Computed values

| crystal | symmetry | system | theory | result |
|---|---|---|---|---|
| Zr2Sn | No. 194 | - | GGA-PBEsol | lowest ω_opt(Γ) (< 0 if imaginary) 69.75 cm-1 |
| Rb2As2SSe3 | No. 1 | neutral antisite selenium on the sulfur sublattice, 32-atom supercell | sX-LDA | calculated widest band gap in the vicinity of the Fermi level 1.859 eV; calculated HOMO-LUMO gap 1.859 eV |